Simulation summary

Al2Pt [No. 225], fluorite structure, (111)[-1-12] shear, other stress components relaxed by DFT-PBEsol (remark: not checked against measurements; in r2SCAN an instability sets in before the peak) → engineering shear strain at the peak stress 12.2 %
RuSi [No. 221], fully relaxed (110)[1-11] shear deformation by DFT-r2SCAN (remark: not checked against measurements; in r2SCAN an instability sets in before the peak) → engineering shear strain at the peak stress 19.8 %
BN [P63/mmc], layered hexagonal structure, in shear on (0001) along [2-1-10], other stresses relaxed by rev-vdW-DF2 (remark: not checked against measurements) → engineering shear strain at the peak stress 10.5 %
O2Ti [No. 141], anatase, [100] shear on (010) under otherwise stress-free conditions by DFT-PBEsol (remark: not checked against measurements; in r2SCAN an instability sets in before the peak) → engineering shear strain at the peak stress 42 %
Al3Ir [No. 194], Na3As-type crystal, [2-1-10] shear loading on (01-10), cell otherwise free to relax by RPBE (remark: not checked against measurements; the crystal gives way abruptly) → engineering shear strain at the peak stress 19.2 %
Cu [No. 225], fully relaxed (111)[1-10] shear deformation by DFT-r2SCAN (remark: not checked against measurements) → engineering shear strain at the peak stress 12.2 %
WC [P-6m2], WC-type structure, in shear on (10-10) along [0001], other stresses relaxed by DFT-r2SCAN (remark: not checked against measurements) → engineering shear strain at the peak stress 15.1 %
TaSi2 [P6222], C40 structure, in shear on (0001) along [-12-10], other stresses relaxed by DFT-PBEsol (remark: not checked against measurements) → engineering shear strain at the peak stress 19.2 %
AsIn [No. 216], fully relaxed (110)[001] shear deformation by RPBE (remark: not checked against measurements) → engineering shear strain at the peak stress 28 %
Si [P63/mmc], hexagonal-diamond structure, in shear on (10-10) along [-12-10], other stresses relaxed by DFT-PBEsol (remark: not checked against measurements) → engineering shear strain at the peak stress 21 %
TiAl [P4/mmm], L10 structure, in shear on (001) along [110], other stresses relaxed by DFT-r2SCAN (remark: not checked against measurements; run without spin, though a magnetic state lies lower at the highest stress; in r2SCAN an instability sets in before the peak) → engineering shear strain at the peak stress 24.5 %
AlAs [No. 216], fully relaxed (110)[1-10] shear deformation by DFT-PBEsol (remark: not checked against measurements; another distortion may set in much earlier) → engineering shear strain at the peak stress 35 %
VSi2 [P6222], C40 structure, in shear on (0001) along [-12-10], other stresses relaxed by DFT-PBEsol (remark: not checked against measurements) → engineering shear strain at the peak stress 20 %